{"compound": "α-cristobalite SiO2(101) with 4.9 single silanols per nm²", "system": "band of the Zr-O stretch of OH bonded to Zr (mixed with the motion of the slab's own bonds; one mode per cell) at the reacting site after the step Zr-O-H* + HfCl4 → Zr-O-HfCl3* + HCl (earlier: ZrCl4 binds at O-H and loses Cl as HCl, then H2O replaces the grafted group's Cl with OH, releasing HCl (three times)), 1.6 nm² cell", "method": "rev-vdW-DF2", "remark": "such values missed their lab check in r2SCAN+rVV10; the product may have lower forms; less sure, as it couples to atoms that were held", "harmonic vibrational frequency [cm^-1]": 630}
{"compound": "wurtzite gallium nitride", "system": "Li_{Ga}–Mn_{Ga} complex, charge 0, Cs symmetry, local vibrational mode: the 3rd highest of 7, mostly of atoms other than the defect's Li, in a phonon gap", "method": "HSE06 at r2SCAN's lattice", "remark": "its lab check passed, but had no case like this", "harmonic frequency [cm^-1]": 486}
{"compound": "hydroxylated monoclinic HfO2(-111), with 2.3 terminal OH and 2.3 bridging OH per nm²", "system": "band of the skeletal bend at C bonded to three C and Ru (2 modes per cell) at the reacting site after the step O-H* + Ru(EtCp)(dmpd) → O-Ru(EtCp)* + Hdmpd (dmpd = 2,4-dimethylpentadienyl), 1.3 nm² cell", "method": "rev-vdW-DF2", "remark": "such values missed their lab check in r2SCAN+rVV10; the product may have lower forms", "mean harmonic wavenumber weighted by IR intensity [cm^-1]": 603}
{"compound": "OH-terminated Si(111) (one OH per surface Si atom)", "system": "band of the O-H stretch of OH bonded to Hf and Si (2 modes per cell) at the reacting site after the step O-H* + HfCl4 → O-HfCl3* + HCl, 1.2 nm² surface cell", "method": "DFT-PBEsol", "remark": "an idealized termination; the product may have lower forms", "mean harmonic wavenumber weighted by IR intensity [cm^-1]": 3550}
{"compound": "clean β-Si3N4(0001) surface", "system": "band of the N-C stretch of CH2 bonded to C and N (mixed with the N-C stretch of CH3 bonded to N; the highest in wavenumber of 4 such; one mode per cell) at the reacting site after the step Hf(NEtMe)4 → Hf(NEtMe)3* + NEtMe*, 1.5 nm² surface cell", "method": "DFT-PBEsol", "remark": "such values missed their lab check in r2SCAN+rVV10; the product may have lower forms", "harmonic vibrational frequency [cm^-1]": 1193}
{"compound": "zincblende Si0.5Ge0.5", "space_group": "F-43m, No. 216", "system": "V_{Ge}–O_{i} complex, an ordered alloy, charge 0, C2v symmetry, local vibrational mode: the 3rd highest of 5, mostly of atoms other than the defect's O", "method": "HSE06 at r2SCAN's lattice", "harmonic frequency calculated in the 64-atom host supercell with one k-point [cm^-1]": 434}
{"compound": "O/Ir(111) at θ = 1/4 ML, fcc hollow sites, (2×2)", "system": "band of the Ir-C stretch of CH2 bonded to C and Ir (one mode per cell) at the reacting site after the step Ru(EtCp)2 → C14H17Ru* + H* (Ru(EtCp)2 dissociates at a C-H bond of an ethyl's CH3), 1.0 nm² surface cell", "method": "DFT-PBEsol", "remark": "such values missed their lab check in r2SCAN+rVV10; the product may have lower forms", "harmonic vibrational frequency [cm^-1]": 541}
{"compound": "bare Mo(110)", "system": "band of the rock of CH3 bonded to N (the highest in wavenumber of 4 such; one mode per cell) at the reacting site before the step NMe2* → NMe* + CH3* (earlier: NMe2 is adsorbed alone), 1.1 nm² cell", "method": "rev-vdW-DF2", "remark": "such values missed their lab check in r2SCAN+rVV10", "harmonic vibrational frequency [cm^-1]": 1157}
{"compound": "Au(111) with no preadsorbed species", "system": "band of the rock of CH3 bonded to N (the highest in wavenumber of 4 such; one mode per cell) at the reacting site after the step SiMe3(NMe2) → SiMe3* + NMe2*, 1.2 nm² surface cell", "method": "r2SCAN+rVV10", "remark": "such values missed their lab check in r2SCAN+rVV10; the real surface's full reconstruction is left out; the product may have lower forms", "harmonic vibrational frequency [cm^-1]": 1201, "harmonic freq. (deuterated, H → D) [cm^-1]": 1042}
{"compound": "otherwise H-terminated Ge(001)-2×1", "system": "band of the antisymmetric deformation of GeH3 bonded to Ge (4 modes per cell) at the reacting site after the step Ge2H6(g) → GeH3* + GeH3* (at the two atoms of one dimer (bare Ge and bare Ge)), 2.6 nm² surface cell", "method": "rev-vdW-DF2", "remark": "the product may have lower forms", "mean harmonic wavenumber weighted by IR intensity [cm^-1]": 845}
{"compound": "ruthenium(0001) carrying a quarter monolayer of oxygen in hcp hollows, (2×2)", "system": "band of the Al-C stretch of CH3 bonded to Al and Ru (mixed with the symmetric Ru-O stretch of O bonded to Al and three Ru; Al-C stretch of CH3 bonded to Al; the lower in wavenumber of 2 such; one mode per cell) at the reacting site after the step AlMe3 → AlMe2* + Me*, 1.0 nm² surface cell", "method": "r2SCAN+rVV10", "remark": "such values missed their lab check in r2SCAN+rVV10; the product may have lower forms", "harmonic vibrational frequency [cm^-1]": 519}